Simulation summary

| compound | case | theory | remark | result |
|---|---|---|---|---|
| methyl-terminated amorphous SiO2 with residual OH (2.8 Si-CH3 and 1.4 OH per nm²), a model of SiOCH | bis(1-dimethylamino-2-propoxo)nickel adsorbed, in-plane cell area 1.45 nm² | r²SCAN+rVV10 | one patch of a glass that a learned potential made; the slab may have a lower form | μ_cell(after adsorption) − μ_cell(before adsorption), positive for the positive end outward 0.39 e Å; zero-point energy correction to the adsorption energy 0.03 eV; entropy change upon adsorption within the harmonic approximation, T = 250 °C, p = 1 bar -209 J/(mol K) |
| hydroxylated rutile SnO2(110), with 4.7 terminal OH and 4.7 bridging OH per nm² | bis(ethylcyclopentadienyl)ruthenium adsorbed, 1.29 nm² cell | r²SCAN+rVV10 | an electron probably moves on adsorption; sensitive to the slab's thickness | μ_cell(after adsorption) − μ_cell(before adsorption), positive for the positive end outward 0.40 e Å; zero-point energy correction to the adsorption energy 0.01 eV; entropy change upon adsorption within the harmonic approximation, T = 250 °C, p = 1 bar -181 J/(mol K) |
| bare Mo(110) | H2O adsorbed on a full inhibitor layer of pyridine (bound by pyridine → C5H4N* + ½ H2; 4.6 per nm²), 1.54 nm² cell | r²SCAN+rVV10 | - | μ_cell(after adsorption) − μ_cell(before adsorption), positive for the positive end outward -0.20 e Å; Φ(with adsorbate) − Φ(without adsorbate) 0.24 eV; zero-point energy correction to the adsorption energy 0.06 eV |
| hydroxylated wurtzite ZnO(0001), with 5.6 bridging OH per nm² | bis(cyclopentadienyl)ruthenium adsorbed, 1.08 nm² cell | r²SCAN+rVV10 | the polar slab has an unscreened field | μ_cell(after adsorption) − μ_cell(before adsorption), positive for the positive end outward 0.02 e Å; zero-point energy correction to the adsorption energy 0.02 eV; entropy change upon adsorption within the harmonic approximation, T = 250 °C, p = 1 bar -156 J/(mol K) |
| amorphous HfO2 surface bearing 6.7 OH groups per nm² | H2O adsorbed on a full inhibitor layer of octylphosphonic acid (bound by OctPO3H2 + OH* → PC8H17O3* + H* + H2O; 5.0 per nm²), in-plane cell area 1.19 nm² | r²SCAN+rVV10 | one patch of a glass that a learned potential made | μ_cell(after adsorption) − μ_cell(before adsorption), positive for the positive end outward -0.12 e Å; zero-point energy correction to the adsorption energy 0.12 eV; entropy change upon adsorption within the harmonic approximation, T = 250 °C, p = 1 bar -148 J/(mol K) |
| Si(100)-(2×1), with one H on each dimer atom, carrying the product of Ru(PhEt)(Et-chd) → Ru(PhEt)* + Et-chd | H2 adsorbed, in-plane cell area 1.18 nm² | r²SCAN+rVV10 | the precursor's own reaction is doubtful | μ_cell(after adsorption) − μ_cell(before adsorption), positive for the positive end outward -0.01 e Å; zero-point energy correction to the adsorption energy 0.04 eV; entropy change upon adsorption within the harmonic approximation, T = 250 °C, p = 1 bar -67 J/(mol K) |
| β-Si3N4(0001) with Cl and NH coverages of 6.0 and 6.0 nm⁻² | HfCl4 adsorbed, in-plane cell area 1.50 nm² | r²SCAN+rVV10 | - | μ_cell(after adsorption) − μ_cell(before adsorption), positive for the positive end outward 0.02 e Å; zero-point energy correction to the adsorption energy 0.01 eV; entropy change upon adsorption within the harmonic approximation, T = 250 °C, p = 1 bar -157 J/(mol K) |
| clean Ru(0001) | bis(1-dimethylamino-2-propoxo)nickel adsorbed, in-plane cell area 1.57 nm² | r²SCAN+rVV10 | the adsorbed molecule has a nearly broken bond | μ_cell(after adsorption) − μ_cell(before adsorption), positive for the positive end outward 1.70 e Å; Φ(with adsorbate) − Φ(without adsorbate) -1.98 eV; zero-point energy correction to the adsorption energy -0.09 eV; entropy change upon adsorption within the harmonic approximation, T = 250 °C, p = 1 bar -201 J/(mol K) |